DFT results

Task: estimate the HSE06 result for O vacancy with added F near the amorphous HfO$_2$/amorphous SiO$_2$ interface (1.2 Å into the a-HfO$_2$ from interface 1) (remark: one site in one model; shallow levels aren't counted; includes a wider rearrangement of the stack).
Answer: thermodynamically stable charge state for all Fermi levels in the gap of amorphous HfO$_2$ 1 e